Simulation summary

formula & case & functional & remark & result \\
\hline
hydroxylated monoclinic HfO2(-111), with 2.3 terminal OH and 2.3 bridging OH per nm² & reaction O-H* + MoO2Cl2 → O-MoO2Cl* + HCl at a full inhibitor layer of butanethiol (bound by BuSH + OH* → C4H9S* + H2O; 3.8 per nm²), less one molecule per cell,, 1.31 nm² cell, gas at 10 Pa & transition-state theory on rev-vdW-DF2//r2SCAN+rVV10 & not checked against measurements; from a constrained structure, not a true saddle; with estimated vibrations & Arrhenius activation energy of the reaction from the adsorbed state at 400 °C 0.99 eV; log10 of the forward rate constant from the adsorbed state (s⁻¹) at 400 °C 5.6; log10 of the reaction probability at 400 °C -2.5 \\
bare Cu(111) surface & reaction Hf(OiPr)4 → C12H27HfO4* + H* (by C-H scission; Hf(OiPr)4 = tetraisopropoxohafnium) at a full inhibitor layer of acetic acid (bound by AcOH → C2H3O2* + ½ H2; 6.7 per nm²), less one molecule per cell,, at a gas pressure of 10 Pa, in a 1.48 nm² simulation cell & transition-state theory on optB88-vdW//r2SCAN+rVV10 & not checked against measurements; the inhibitors move aside, over an unknown barrier; with estimated vibrations & Arrhenius activation energy of the reaction from the adsorbed state at 250 °C 0.70 eV; log10 of the forward rate constant from the adsorbed state (s⁻¹) at 250 °C 5.8; base-10 logarithm of the reverse rate coefficient in s⁻¹ at 250 °C 6.8; log10 of the reaction probability at 250 °C -4.3 \\
α-cristobalite SiO$_{2}$(101) surface with 4.9 OCH$_{3}$ groups per nm² & reaction OMe* + MoOCl4 → Cl* + MoOCl3(OMe), at a gas pressure of 10 Pa, in a 1.63 nm² simulation cell & transition-state theory on ωB97M-V//r2SCAN+rVV10 & r2SCAN+rVV10 missed its lab check on sticking probabilities & Arrhenius activation energy of the reaction from the adsorbed state at 250 °C 1.47 eV; log10 of the forward rate constant from the adsorbed state (s⁻¹) at 250 °C -2.4; base-10 logarithm of the reverse rate coefficient in s⁻¹ at 250 °C 1.1; log10 of the reaction probability at 250 °C -13.0 \\
clean TiN(100) surface & reaction [C2H5S]* + Ru(EtCp)2 → EtCp* + [C2H5S]Ru(EtCp) (Ru(EtCp)2 = bis(ethylcyclopentadienyl)ruthenium) at a full inhibitor layer of diethyl sulfide (bound by Et2S → C2H5S* + C2H5*; 2.2 per nm²), at a gas pressure of 10 Pa, in a 1.78 nm² simulation cell & transition-state theory on optB88-vdW//r2SCAN+rVV10 & not checked against measurements; an unconfirmed saddle; with estimated vibrations & Arrhenius activation energy of the reaction from the adsorbed state at 250 °C 1.44 eV; log10 of the forward rate constant from the adsorbed state (s⁻¹) at 250 °C -0.4; base-10 logarithm of the reverse rate coefficient in s⁻¹ at 250 °C 12.6; base-10 logarithm of the per-site forward rate in s⁻¹ at 250 °C, assuming no reverse reaction -5.2 \\
amorphous Si$_{3}$N$_{4}$ with surface densities of 4.3 NH$_{2}$ and 4.3 NH per nm² & reaction N-H* + HfCl4 → N-HfCl3* + HCl at a full inhibitor layer of phenol (bound by phenol → C6H5O* + H*; 1.7 per nm²), at a gas pressure of 10 Pa, in a 1.16 nm² simulation cell & transition-state theory on ωB97M-V//r2SCAN+rVV10 & not checked against measurements; its edge-sharing tetrahedra may be unusually reactive; one patch of a glass that a learned potential made; the slab has a lower form; with estimated vibrations & Arrhenius activation energy of the reaction from the adsorbed state at 250 °C 0.55 eV; log10 of the forward rate constant from the adsorbed state (s⁻¹) at 250 °C 7.8; base-10 logarithm of the reverse rate coefficient in s⁻¹ at 250 °C 6.5; Arrhenius activation energy of the gaseous product's desorption step, 250 °C 0.93 eV; common logarithm of k$_{des}$ in s⁻¹ for the volatile product at 250 °C 6.8; log10 of the reaction probability at 250 °C 0.0 \\
bare W(110) surface & reaction MoCp2H2 → C10H11Mo* + H* (by C-H scission; MoCp2H2 = bis(cyclopentadienyl)dihydridomolybdenum) at a full inhibitor layer of butanethiol (bound by BuSH → C4H9S* + ½ H2; 6.1 per nm²), at a gas pressure of 10 Pa, in a 1.48 nm² simulation cell & transition-state theory on rev-vdW-DF2//r2SCAN+rVV10 & not checked against measurements; from a constrained structure, not a true saddle; with estimated vibrations & Arrhenius activation energy of the reaction from the adsorbed state at 250 °C 6.07 eV; log10 of the forward rate constant from the adsorbed state (s⁻¹) at 250 °C -46.2; log10 of the reaction probability at 250 °C -61.3 \\
bare Ru(0001) surface & reaction C7H18NSi* + H2 → SiMe3(NEt2) + H* at a full inhibitor layer of (diethylamino)trimethylsilane (bound by SiMe3(NEt2) → SiC7H18N* + ½ H2; 1.9 per nm²), at a gas pressure of 10 Pa, in a 1.57 nm² simulation cell & transition-state theory on optB88-vdW//r2SCAN+rVV10 & r2SCAN+rVV10 missed its lab check on layers' densities and losses; includes a rearrangement of the surface; the adsorbed molecule has a nearly broken bond; the saddle covers only part of the step & Arrhenius activation energy of the reaction from the adsorbed state at 250 °C 0.08 eV; log10 of the forward rate constant from the adsorbed state (s⁻¹) at 250 °C 12.3 \\